Simulation summary

Crystal  Symmetry  System  Theory  Result
InAl3PAs3  Pm  -  mBJ  computed smallest valence-to-conduction band gap at the same k-point 1.887 eV
Sc2In2AlN5  C2/m  -  DFT (PBEsol)  formation enthalpy -0.96 eV/atom
Hf2Zr3C5  R-3m  -0.5% uniaxial strain along [1-100]  DFT (PBEsol)  volume 12.5 Å^3/atom
Zr2N2O  I4/mmm  at 4.5 GPa  DFT (PBEsol)  lattice constant a 3.946 Å; c 10.97 Å; crystallographic density D_x 4.403 g/cm3; mean distance to the closest neighbouring atom 2.018 Å; shortest center-to-vertex distance in the N coordination polyhedron 2.129 Å; maximum first-shell N–neighbour separation r_max 2.129 Å
scheelite SrWO4  I41/a  at 2.5 GPa  HSE06@PBE  computed band gap 6.34 eV
LiCaHgAl  F-43m  -  DFT (PBE)  electronic DOS in a window of about ±0.2 eV centered on the Fermi energy 0.199 states/eV per atom; mean magnitude of the group velocity on the Fermi surface 5.030 10⁵ m/s
Ga7P4As3  R3  -0.5% biaxial strain in the (0001) plane  GFN1-xTB (tight binding)  E(ε) − E(0) 0.489 meV per atom; mean in-plane stress σ_∥ (positive = tensile) -0.699 GPa
rock-salt YSb  -  on the lattice of YBi  DFT (PBEsol)  electronic DOS in a window of about ±0.2 eV centered on the Fermi energy 0.147 states/eV per atom; arithmetic mean of the Voigt and Reuss shear moduli 33.54 GPa; VRH Young's modulus 82.68 GPa; second-order elastic constant C11 125.6 GPa; second-order elastic constant C12 14.52 GPa; second-order elastic constant C44 23.62 GPa